With r2SCAN, we obtain for Cu_{Al} in Ta2AlC MAX phase (substituted fraction x = 1/8) a DOS near E_F (about ±0.4 eV) of 0.323 states/eV per atom.
With r2SCAN, we obtain for In_{Ni}⁰ (site 3 of 3) in tetragonal Ni5Zn4In [P4/mmm] (40 atoms per supercell) a DOS near E_F (about ±0.4 eV) of 0.437 states/eV per atom.